Calculated properties

crystal & space group & functional & result \\
\hline
C6H8I4N4Pb & C2/c & r2SCAN+rVV10 & conduction-band mass along the layers 4.4 m0; conduction-band density-of-states effective mass 6.6 m0; effective density of states at the conduction band edge at 300 K 4.3e+20 cm⁻³; E_CB2 − E_CB1 0.01 eV; hole effective mass mh* 0.36 m0; in-plane mh* 0.24 m0 \\
C4CsKN6 & C2/c & r²SCAN & shortest C–N distance 1.17 Å; shortest K–N distance 2.85 Å; shortest Cs–N distance 3.15 Å \\